Calculated properties

According to DFT (r2SCAN), BaSr₂ZnO₄ (#63) has an average volume of barium atoms by Bader partitioning of 24.6 Å^3, an average volume of strontium atoms by Bader partitioning of 16.5 Å^3, an average volume of zinc atoms by Bader partitioning of 10.8 Å^3 and an average volume of oxygen atoms by Bader partitioning of 16.3 Å^3.

At the r²SCAN+rVV10 level, Tl3Br2Cl (Immm) shows an average volume of thallium atoms by Bader partitioning of 32.6 Å^3, an average volume of bromine atoms by Bader partitioning of 38.6 Å^3 and an average volume of chlorine atoms by Bader partitioning of 32.9 Å^3.

At the DFT (r2SCAN) level, Mo2AlC MAX phase (P63/mmc) shows an average volume of molybdenum atoms by Bader partitioning of 15.8 Å^3, an average volume of aluminum atoms by Bader partitioning of 12.3 Å^3 and an average volume of carbon atoms by Bader partitioning of 9.0 Å^3.

According to DFT (r2SCAN), Co₄GaGe₃ (#146) has an average volume of cobalt atoms by Bader partitioning of 11.4 Å^3, an average volume of gallium atoms by Bader partitioning of 11.8 Å^3 and an average volume of germanium atoms by Bader partitioning of 13.5 Å^3.

According to DFT (r2SCAN), HfNi₄Al₃ (#166) has an average volume of hafnium atoms by Bader partitioning of 12.5 Å^3, an average volume of nickel atoms by Bader partitioning of 17.4 Å^3 and an average volume of aluminum atoms by Bader partitioning of 6.9 Å^3.

At the DFT (r2SCAN) level, Fe3Al (I4/mmm) shows an average volume of iron atoms by Bader partitioning of 13.7 Å^3 and an average volume of aluminum atoms by Bader partitioning of 7.3 Å^3.

According to DFT (r2SCAN), BaMgAl (Pnma) has an average volume of barium atoms by Bader partitioning of 31.3 Å^3, an average volume of magnesium atoms by Bader partitioning of 12.8 Å^3 and an average volume of aluminum atoms by Bader partitioning of 49.7 Å^3.

According to DFT (r2SCAN), Ba₃GeO₅ (#130) has an average volume of barium atoms by Bader partitioning of 23.5 Å^3, an average volume of germanium atoms by Bader partitioning of 8.0 Å^3 and an average volume of oxygen atoms by Bader partitioning of 15.7 Å^3.

At the DFT (r2SCAN) level, Zr₆NiSb₂ (#189) shows an average volume of zirconium atoms by Bader partitioning of 18.1 Å^3, an average volume of nickel atoms by Bader partitioning of 22.1 Å^3 and an average volume of antimony atoms by Bader partitioning of 30.7 Å^3.

At the DFT (r2SCAN) level, Zr₄Ni₇Ge₆ (#229) shows an average volume of zirconium atoms by Bader partitioning of 13.4 Å^3, an average volume of nickel atoms by Bader partitioning of 13.1 Å^3 and an average volume of germanium atoms by Bader partitioning of 16.9 Å^3.

At the DFT (r2SCAN) level, Ti₆VSb (#38) shows an average volume of titanium atoms by Bader partitioning of 15.0 Å^3, an average volume of vanadium atoms by Bader partitioning of 21.2 Å^3 and an average volume of antimony atoms by Bader partitioning of 28.9 Å^3.

At the DFT (r2SCAN) level, Ti₄PtIn (#12) shows an average volume of titanium atoms by Bader partitioning of 13.5 Å^3, an average volume of platinum atoms by Bader partitioning of 25.1 Å^3 and an average volume of indium atoms by Bader partitioning of 23.2 Å^3.

At the DFT (r2SCAN) level, CeFe₂Ge₂ (#139) shows an average volume of cerium atoms by Bader partitioning of 20.1 Å^3, an average volume of iron atoms by Bader partitioning of 13.9 Å^3 and an average volume of germanium atoms by Bader partitioning of 20.0 Å^3.

According to r²SCAN+U, Ca₂TiVO₆ (#11) has an average volume of calcium atoms by Bader partitioning of 11.2 Å^3, an average volume of titanium atoms by Bader partitioning of 6.7 Å^3, an average volume of vanadium atoms by Bader partitioning of 6.7 Å^3 and an average volume of oxygen atoms by Bader partitioning of 12.3 Å^3.

According to DFT (r2SCAN), Mg₂NiGe₂ (#12) has an average volume of magnesium atoms by Bader partitioning of 6.4 Å^3, an average volume of nickel atoms by Bader partitioning of 17.9 Å^3 and an average volume of germanium atoms by Bader partitioning of 26.6 Å^3.

At the DFT (r2SCAN) level, Cs₂AgGa₃F₁₂ (#166) shows an average volume of cesium atoms by Bader partitioning of 36.6 Å^3, an average volume of silver atoms by Bader partitioning of 19.7 Å^3, an average volume of gallium atoms by Bader partitioning of 6.4 Å^3 and an average volume of fluorine atoms by Bader partitioning of 14.5 Å^3.

At the r²SCAN+rVV10 level, RbCdSnCl₅ (#15) shows an average volume of rubidium atoms by Bader partitioning of 29.2 Å^3, an average volume of cadmium atoms by Bader partitioning of 20.4 Å^3, an average volume of tin atoms by Bader partitioning of 22.6 Å^3 and an average volume of chlorine atoms by Bader partitioning of 35.6 Å^3.

According to DFT (r2SCAN), Zr₆RuO (#2) has an average volume of zirconium atoms by Bader partitioning of 18.9 Å^3, an average volume of ruthenium atoms by Bader partitioning of 29.5 Å^3 and an average volume of oxygen atoms by Bader partitioning of 10.5 Å^3.

According to DFT (r2SCAN), PrZn₂Al₂ (#139) has an average volume of praseodymium atoms by Bader partitioning of 21.7 Å^3, an average volume of zinc atoms by Bader partitioning of 22.6 Å^3 and an average volume of aluminum atoms by Bader partitioning of 14.6 Å^3.

According to DFT (r2SCAN), TiNbC2 (R-3m) has an average volume of titanium atoms by Bader partitioning of 7.9 Å^3, an average volume of niobium atoms by Bader partitioning of 10.6 Å^3 and an average volume of carbon atoms by Bader partitioning of 12.1 Å^3.

At the DFT (r2SCAN) level, NiAgAu2 (P4/mmm) shows an average volume of nickel atoms by Bader partitioning of 10.6 Å^3, an average volume of silver atoms by Bader partitioning of 15.8 Å^3 and an average volume of gold atoms by Bader partitioning of 18.2 Å^3.

At the r²SCAN+rVV10 level, Rb2IF (P4/nmm) shows an average volume of rubidium atoms by Bader partitioning of 28.3 Å^3, an average volume of iodine atoms by Bader partitioning of 61.5 Å^3 and an average volume of fluorine atoms by Bader partitioning of 17.8 Å^3.

At the DFT (r2SCAN) level, Zr2FeAg (P4/mmm) shows an average volume of zirconium atoms by Bader partitioning of 15.8 Å^3, an average volume of iron atoms by Bader partitioning of 18.8 Å^3 and an average volume of silver atoms by Bader partitioning of 23.5 Å^3.

At the r²SCAN+U level, PbNiPdO₄ (#74) shows an average volume of lead atoms by Bader partitioning of 21.8 Å^3, an average volume of nickel atoms by Bader partitioning of 9.9 Å^3, an average volume of palladium atoms by Bader partitioning of 11.6 Å^3 and an average volume of oxygen atoms by Bader partitioning of 11.9 Å^3.

At the DFT (r2SCAN) level, La3NiGeS7 (P1) shows an average volume of lanthanum atoms by Bader partitioning of 20.9 Å^3, an average volume of nickel atoms by Bader partitioning of 13.0 Å^3, an average volume of germanium atoms by Bader partitioning of 12.1 Å^3 and an average volume of sulfur atoms by Bader partitioning of 26.7 Å^3.

At the r²SCAN+U+rVV10 level, FeCrO2Cl2 (Pmm2) shows an average volume of iron atoms by Bader partitioning of 8.2 Å^3, an average volume of chromium atoms by Bader partitioning of 8.3 Å^3, an average volume of oxygen atoms by Bader partitioning of 12.1 Å^3 and an average volume of chlorine atoms by Bader partitioning of 28.0 Å^3.

At the DFT (r2SCAN) level, Ni₁₃Ga₅ (#12) shows an average volume of nickel atoms by Bader partitioning of 11.2 Å^3 and an average volume of gallium atoms by Bader partitioning of 11.2 Å^3.

According to DFT (r2SCAN), BaCu₃ (#166) has an average volume of barium atoms by Bader partitioning of 29.6 Å^3 and an average volume of copper atoms by Bader partitioning of 18.6 Å^3.

According to r²SCAN+rVV10, RbKSnCl₄ (#107) has an average volume of rubidium atoms by Bader partitioning of 31.4 Å^3, an average volume of potassium atoms by Bader partitioning of 24.4 Å^3, an average volume of tin atoms by Bader partitioning of 20.4 Å^3 and an average volume of chlorine atoms by Bader partitioning of 37.4 Å^3.

According to DFT (r2SCAN), Ca₂RhAs₂ (#12) has an average volume of calcium atoms by Bader partitioning of 14.2 Å^3, an average volume of rhodium atoms by Bader partitioning of 21.1 Å^3 and an average volume of arsenic atoms by Bader partitioning of 29.1 Å^3.

At the DFT (r2SCAN) level, Cs₂Ca(CO₃)₂ (#166) shows an average volume of cesium atoms by Bader partitioning of 32.1 Å^3, an average volume of calcium atoms by Bader partitioning of 12.1 Å^3, an average volume of carbon atoms by Bader partitioning of 3.5 Å^3 and an average volume of oxygen atoms by Bader partitioning of 16.3 Å^3.

According to DFT (r2SCAN), PtSi₂ (#58) has an average volume of platinum atoms by Bader partitioning of 21.1 Å^3 and an average volume of silicon atoms by Bader partitioning of 13.4 Å^3.